DFT results

PBEsol gives the (1 0 0) surface plane of Hf2TaGe2 (space group P4/mbm) (film thickness 10.3 Å) a density of states within about 0.2 eV of the Fermi level of 0.729 states/eV per atom. PBEsol predicts that Pt8Sn (space group I4/mmm) has a density of states within about 0.2 eV of the Fermi level of 0.979 states/eV per atom, a shear modulus (Hill average) of 64.63 GPa, a Young's modulus (Hill average) of 179.2 GPa, an elastic constant C11 of 371.7 GPa, an elastic constant C12 of 188.8 GPa and an elastic constant C13 of 230.2 GPa. r²SCAN gives CrRu3 (space group Imm2) a density of states within about 0.2 eV of the Fermi level of 0.969 states/eV per atom and a mean Fermi velocity of 4.158 10⁵ m/s. r²SCAN+rVV10 gives CoNiSn4 (space group R-3m) a density of states within about 0.2 eV of the Fermi level of 0.337 states/eV per atom. PBEsol gives the (1 1 0) surface plane of WMo2Co2 (space group I4mm) (film thickness 4.4 Å) a density of states within about 0.2 eV of the Fermi level of 1.050 states/eV per atom and a largest spin moment on one atom of 0.000 μB. r²SCAN predicts that the (1 0 0) surface plane of AuCu2NiSn2 (space group C2/m) (film thickness 6.5 Å) (remark: doubtful) has a density of states within about 0.2 eV of the Fermi level of 0.599 states/eV per atom. HSE06 predicts that the (100) surface of V3W2Mo3 (space group Immm) (4.6 Å film) has a density of states within about 0.2 eV of the Fermi level of 0.821 states/eV per atom. rMS-RPBEl gives Hf4ZrRh (space group P4/mmm) a density of states within about 0.2 eV of the Fermi level of 1.021 states/eV per atom.